Simulation summary

r²SCAN+U gives Sr₃NiInO₆ (space group C2/c) an incompressibility of 119 GPa.

r2SCAN meta-GGA predicts that Pt3Ge2Si2 (space group C2/m) has an incompressibility of 157 GPa.

r2SCAN meta-GGA predicts that Sr2Ni9Ga (space group Cmmm) has an incompressibility of 123 GPa.

r2SCAN meta-GGA gives Sr₃Ni₄Zn₄ (space group I4̄3m) an incompressibility of 68 GPa.

r2SCAN meta-GGA predicts that LaV3O9 (space group P21/m) has an incompressibility of 74 GPa.

r2SCAN meta-GGA gives orthorhombic ReO₂ an incompressibility of 293 GPa.

r2SCAN meta-GGA gives K₂Si₄O₉ (space group P6₃/m) an incompressibility of 101 GPa.

r2SCAN meta-GGA predicts that Ca₆Zn₅Al (space group Cmmm) has an incompressibility of 37 GPa.